Calculated properties

trigonal ordered ZrPtS0.5Se3.5 (space group P3m1, #156), bismuth-for-selenium substitution (Bi_Se) (site 3 of 7), sublattice concentration 1/21 by r2SCAN+D3(BJ) → lattice constant a 3.724 Å, mean distance from the doped site to its 3 nearest neighbours 2.988 Å, change in volume per atom 0.263 %
tetragonal Hf4Pd (space group I4/mmm, #139), zirconium-for-hafnium substitution (Zr_Hf) (13-fold site), sublattice concentration 1/20 by SOGGA → substitution energy 0.04 eV
TiPtAuCu (space group I-4m2) by DFT-PBEsol (remark: doubtful: the average over energy may be far from the value at the Fermi level itself, and can even change the other way) → density of states within about 0.2 eV of the Fermi level 0.803 states/eV per atom
Fe2ZnAl (space group P4/mmm), Si substituting for Al, 1 in 8 by HSE12s → density of states within about 0.4 eV of the Fermi level 0.265 states/eV per atom, spin polarisation near the Fermi level -33.09 %, net spin moment of the cell 45.88 μB, largest spin moment on one atom 3.168 μB
tetragonal Au4SnY (space group P4/mmm, #123), neutral tin monovacancy (V_Sn), 24-site supercell by r2SCAN+SOC → density of states within about 0.4 eV of the Fermi level 0.372 states/eV per atom
AgCuGa4 (space group P4/mmm), (101) surface, 6.8 Å film by DFT-r2SCAN → mean distance to the nearest neighbour 2.473 Å, distance between the film's outermost nuclei 5.001 Å, shortest distance between two atoms 2.417 Å
SnGe2Se2Te (space group P3m1), Bi substituting for Ge (site 2 of 4), 1 in 12 by DFT (LDA) (remark: doubtful: it includes the strain energy of another functional's geometry) → substitution energy 0.42 eV
RhNbO4 (space group P2/c), (010) surface, 11.4 Å film by DFT-HSE06 → calculated smallest direct gap 2.506 eV
monoclinic Ba3P4Zn2 (space group C2/m, #12), indium-for-zinc substitution (In_Zn), sublattice concentration 1/8 by DFT-r2SCAN → substitution energy 0.46 eV
Sr3Au2Ge2, (001) film, about 14 Å thick (on the ordered crystal's own axes) by DFT-r2SCAN → work function 2.99 eV
trigonal AuCo2CuSn4 (space group P-3m1, #164), (10-10) surface plane, slab thickness = 3.5 Å by DFT-PBEsol → density of states within about 0.2 eV of the Fermi level 1.113 states/eV per atom, spin polarisation near the Fermi level -46.26 %, largest spin moment on one atom 0.678 μB
monoclinic AlGaInP3 (space group Cc, #9), (010) surface plane, slab thickness = 5.9 Å by GW (G0W0 from PBEsol) → calculated band gap 1.71 eV
tetragonal AgBO4Zn2 (space group I-42m, #121), (100) surface plane, slab thickness = 11.8 Å by DFT (LDA) (remark: doubtful: it includes the strain energy of another functional's geometry) → surface energy 1.81 J/m2
tetragonal ordered CoGa0.2Al0.8 (space group P4/mmm, #123), (101) surface plane, slab thickness = 11.1 Å by DFT-PBEsol → magnetic moment 0.16 μB/atom
In5NP4 (space group I-4), neutral In vacancy (next to 1 N), 30-atom cell, from the pure elements by DFT-HSE06 (remark: doubtful: it includes the strain energy of another functional's geometry) → formation energy 3.69 eV
Sc2S (space group P63/mmc), (10-10) surface, 11.9 Å film by DFT-PBEsol → surface energy 1.39 J/m2
monoclinic Hf2PtSe10Sn2 (space group Cm, #8) by r2SCAN+rVV10 → formation energy -0.86 eV/atom
monoclinic BeHg4Te5 (space group Cm, #8), (010) surface plane, slab thickness = 6.7 Å by r2SCAN+D4 → ionization potential 5.18 eV
orthorhombic P4PdSr3 (space group Immm, #71), (100) surface plane, slab thickness = 11.5 Å by DFT-PBEsol → surface energy 1.00 J/m2
tetragonal AgCu6Pt (space group P4/mmm, #123), gold-for-silver substitution (Au_Ag), sublattice concentration 1/4 by DFT-PBEsol → density of states within about 0.4 eV of the Fermi level 0.289 states/eV per atom
tetragonal Al8Mn4Sc (space group I4/mmm, #139), neutral manganese monovacancy (V_Mn), 26-site supercell by DFT-HSE06 → density of states within about 0.4 eV of the Fermi level 0.395 states/eV per atom
monoclinic N5Sc6 (space group C2/m, #12), neutral nitrogen monovacancy (V_N) (site 1 of 3), 33-site supercell by vdW-DF3-opt2 → density of states within about 0.4 eV of the Fermi level 0.292 states/eV per atom
IrRhW2, (110) film, thickness: approx. 8 Å by TM → work function 4.81 eV
orthorhombic BiGaInSb (space group I212121, #24) by MACE-MPA-0 (machine-learned potential) → bulk modulus 41 GPa
rhombohedral AgCu4Pt2 (space group R3m, #160) by PET-MAD-S 1.6 (machine-learned potential) → elastic constant C44 49.96 GPa, Poisson's ratio (Hill average) 0.321, longitudinal speed of sound in a polycrystal 4.345 km/s, transverse speed of sound in a polycrystal 2.229 km/s, elastic Debye temperature 311.2 K
Hf3Ta2NbC6 (space group P-1), neutral C interstitial, 24-atom cell, from the pure elements by DFT-PBEsol → formation energy 4.64 eV
triclinic C4GePbSi14 (space group P1, #1) by DFT-r2SCAN → volume 16.7 Å³/atom
tetragonal In2SbSe (space group P4/mmm, #123), (110) surface plane, slab thickness = 14.8 Å by DFT-HSE06 (remark: doubtful: it includes the strain energy of another functional's geometry) → surface energy 0.20 J/m2
orthorhombic AgCsPRb (space group Ama2, #40) by WC+SOC → hole mass (harmonic mean over directions) 1.716 m_e
Mo4Nb4W3, (110) film, thickness: approx. 9 Å, indexing: ordered cell, substitution: Co for outermost W by HSEsol (remark: doubtful) → work function 4.12 eV
AlCTa2 MAX phase, (10-10) surface plane, slab thickness = 5.3 Å by DFT-r2SCAN → surface energy 2.85 J/m2
monoclinic CdI2O2Pb2 (space group C2/m, #12), sheet, layer count 2 by HISS → electron effective mass 0.33 m_e